[ωB97X-D3(BJ)] initial complex formed between GeCl(OH)3 and H2O in the gas phase before protolytic cleavage to Ge(OH)4 and HCl, multiplicity: singlet: H-Cl bond distance (bond that forms during the reaction) = 4.23 Å, Mayer bond index of the H-Cl bond that the reaction creates = 0.00
[ωB97X-D3(BJ)] intermediate of the gas-phase protolysis TiCpCl3 + N2H4 → Ti(NH2NH)CpCl2 + HCl, singlet electronic state, H still bonded to N and Ti newly bonded to N, no other reacting bonds present: H-Cl bond distance (bond that forms during the reaction) = 2.03 Å, Mayer bond index of the H-Cl bond that the reaction creates = 0.25
[ωB97X-D3(BJ)] the transition state of the gas-phase protolysis MoCp2Cl2 + N2H4 → Mo(NH2NH)Cp2Cl + HCl, singlet path, step 1 of 2: H-Cl bond distance (bond that forms during the reaction) = 2.40 Å, Mayer bond index of the H-Cl bond that the reaction creates = 0.05
[ωB97X-D3(BJ)] reactant complex of the gas-phase protolysis MoOCl3 + HN(CH3)2 → MoO(N(CH3)2)Cl2 + HCl, doublet state: H-Cl bond distance (bond that forms during the reaction) = 2.59 Å, Mayer bond index of the H-Cl bond that the reaction creates = 0.00
[ωB97X-D3(BJ)] product-complex minimum on the gas-phase potential energy surface for the protolysis InHCl2 + H2 → InH2Cl + HCl, multiplicity: singlet: H-Cl bond distance (bond that forms during the reaction) = 1.30 Å, Mayer bond index of the H-Cl bond that the reaction creates = 0.90
[ωB97X-D3(BJ)] W(OH)Cl4 + H2O → W(OH)2Cl3 + HCl TS (protolysis, gas phase), on the doublet potential energy surface: forming H–Cl bond length = 1.42 Å, Mayer bond order (MBO) of the H–Cl bond being formed = 0.69
[ωB97X-D3(BJ)] gas-phase conversion of RuCl4 to RuCl3I via protonolysis by HI with release of HCl: H-Cl distance (new bond, second product) = 1.28 Å, Mayer bond index for the H-Cl bond formed in the second product = 0.99
[ωB97X-D3(BJ)] initial complex formed between Ni(CH3O)Cl and CH3OH in the gas phase before protolytic cleavage to Ni(CH3O)2 and HCl, spin triplet: H-Cl bond distance (bond that forms during the reaction) = 2.95 Å, Mayer bond index of the H-Cl bond that the reaction creates = 0.02
[ωB97X-D3(BJ)] initial complex formed between MoOCl3F and HF in the gas phase before protolytic cleavage to MoOCl2F2 and HCl, multiplicity: singlet: H-Cl bond distance (bond that forms during the reaction) = 2.48 Å, Mayer bond index of the H-Cl bond that the reaction creates = 0.04
[ωB97X-D3(BJ)] the transition state of the gas-phase protolysis BCl3 + HBr → BBrCl2 + HCl, singlet path: forming H–Cl bond length = 1.56 Å, Mayer bond order (MBO) of the H–Cl bond being formed = 0.45
[ωB97X-D3(BJ)] TS of the protolysis IrCl3(g) + (CH3)3CNH2(g) → Ir((CH3)3CNH)Cl2(g) + HCl(g), reaction path with 2S+1 = 1: forming H–Cl bond length = 1.32 Å, Mayer bond order (MBO) of the H–Cl bond being formed = 0.86
[ωB97X-D3(BJ)] MoCl3I2 + HI → MoCl2I3 + HCl TS (protolysis, gas phase), on the doublet potential energy surface: forming H–Cl bond length = 1.71 Å, Mayer bond order (MBO) of the H–Cl bond being formed = 0.30
[ωB97X-D3(BJ)] GeCl3I + HI → GeCl2I2 + HCl TS (protolysis, gas phase), reaction path with 2S+1 = 1: forming H–Cl bond length = 1.47 Å, Mayer bond order (MBO) of the H–Cl bond being formed = 0.56
[ωB97X-D3(BJ)] initial complex formed between Zr(OH)3Cl and H2O in the gas phase before protolytic cleavage to Zr(OH)4 and HCl, multiplicity: singlet: H-Cl bond distance (bond that forms during the reaction) = 2.66 Å, Mayer bond index of the H-Cl bond that the reaction creates = 0.02